{"formula": "InTaS2", "sg": "P-6m2", "xc": "r²SCAN", "percent a-axis strain at 1% volumetric strain": 0.26, "axial strain εc (%) at a volume strain of 1%": 0.47}
{"formula": "Pt4Ti2HfSb4", "sg": "I-42m", "case": "conduction electrons", "xc": "r2SCAN+SOC", "remark": "The undoped crystal's own electrons and holes change the coefficient by 10 μV/K or more up to 10¹⁹ per cm³ at 900 K, and the second set's often at heavier doping and lower temperature too. Those values hang on the gap, and on giving electrons and holes the same relaxation time. HSE06 gives these bands a gap of 1.36 eV", "Seebeck coefficient (1e+18 cm⁻³ doping, 300 K) [uV/K]": -534, "Seebeck coefficient (1e+19 cm⁻³ doping, 300 K) [uV/K]": -339, "Seebeck coefficient (1e+20 cm⁻³ doping, 300 K) [uV/K]": -168, "Seebeck coefficient (1e+21 cm⁻³ doping, 300 K) [uV/K]": -70}
{"formula": "InAgGeTe4", "sg": "I-4", "case": "mobile holes (h⁺)", "xc": "HSE06+SOC", "Seebeck coefficient (1e+18 cm⁻³ doping, 600 K) [uV/K]": 545, "Seebeck coefficient (1e+19 cm⁻³ doping, 600 K) [uV/K]": 351, "Seebeck coefficient (1e+20 cm⁻³ doping, 600 K) [uV/K]": 178, "Seebeck coefficient (1e+21 cm⁻³ doping, 600 K) [uV/K]": 66}
{"formula": "BaSrCu2Se2F2", "sg": "P4mm", "xc": "r²SCAN", "εs": 13}
{"formula": "In3AgRh2Y3", "sg": "P-62m", "xc": "r²SCAN", "ρ(300 K) [uOhm cm]": 33}
{"formula": "hexagonal Al2BaO4", "sg": "P63", "case": "T/K = 300", "xc": "r²SCAN", "phonon frequency below which 50% of the heat is carried [cm-1]": 237, "phonon frequency below which 90% of the heat is carried [cm-1]": 546}
{"formula": "MgBiTeO6", "sg": "P-31c", "case": "mobile holes (h⁺)", "xc": "HSE06+SOC", "Seebeck coefficient (1e+18 cm⁻³ doping, 600 K) [uV/K]": 6, "Seebeck coefficient (1e+19 cm⁻³ doping, 600 K) [uV/K]": 6, "Seebeck coefficient (1e+20 cm⁻³ doping, 600 K) [uV/K]": 7, "Seebeck coefficient (1e+21 cm⁻³ doping, 600 K) [uV/K]": 20}
{"formula": "GeSiS3", "sg": "P21/c", "xc": "r2SCAN+rVV10", "remark": "without LO-TO splitting", "maximum zone-center phonon frequency (no LO-TO splitting) [cm-1]": 604}
{"formula": "Ag2Cr2SbS6", "sg": "C2/m", "xc": "HSE", "ε∞": 7.26, "index of refraction": 2.69, "birefringence δ": 0.438, "sub-bandgap reflectance": 0.210, "αe [Å³ per formula unit]": 40.3}
{"formula": "VAl2GaO6", "sg": "R3", "xc": "r2SCAN+U", "constant-volume specific heat (Cv, 298 K) [J g⁻¹ K⁻¹]": 0.638}
{"formula": "AlNiZnO4", "sg": "C2/c", "xc": "r2SCAN+U", "average Zn vibrational frequency ωav [cm-1]": 198, "average Ni vibrational frequency ωav [cm-1]": 316, "average Al vibrational frequency ωav [cm-1]": 414, "average O vibrational frequency ωav [cm-1]": 498}
{"formula": "ordered Hf0.5Ti0.5S2", "sg": "C2/m", "xc": "r2SCAN+SOC", "remark": "The undoped crystal's own electrons and holes change the coefficient by 10 μV/K or more up to 10¹⁸ per cm³ at 600 K and up to 10¹⁹ at 900 K, and the second set's often at heavier doping and lower temperature too. Those values hang on the gap, and on giving electrons and holes the same relaxation time. r2SCAN usually makes a gap too narrow. HSE06 gives these bands a gap of 1.09 eV", "intrinsic thermopower along the most conductive direction at room temperature [uV/K]": 818, "intrinsic thermopower along the most conductive direction at 600 K [uV/K]": -270, "intrinsic thermopower along the most conductive direction at 900 K [uV/K]": -141, "intrinsic Seebeck coefficient along the second most conductive axis at room temperature [uV/K]": -626, "intrinsic Seebeck coefficient along the second most conductive axis at 600 K [uV/K]": 497, "intrinsic Seebeck coefficient along the second most conductive axis at 900 K [uV/K]": 372}
{"formula": "SrIn2As2O7", "sg": "R32", "xc": "r²SCAN", "directionally averaged high-frequency permittivity": 3.12}
{"formula": "ZrLa2CaO6", "sg": "R3", "xc": "r²SCAN", "average Ca vibrational frequency ωav [cm-1]": 254, "average La vibrational frequency ωav [cm-1]": 128, "average Zr vibrational frequency ωav [cm-1]": 230, "average O vibrational frequency ωav [cm-1]": 368}
{"formula": "Ru2O5", "sg": "C2/m", "xc": "r2SCAN and PBEsol+U", "ν of the strongest IR band [cm-1]": 495, "band strength A of the most intense IR absorption [km/mol]": 3479, "total IR intensity [km/mol]": 10485, "maximum polar-mode LO frequency ωLO [cm-1]": 840}
{"formula": "C2H6BaN8O4", "sg": "C2/c", "xc": "r2SCAN and r2SCAN+rVV10", "ε∞": 2.75, "ionic dielectric constant": 3.05, "index of refraction": 1.66, "birefringence δ": 0.217, "sub-bandgap reflectance": 0.061, "αe [Å³ per formula unit]": 18.3}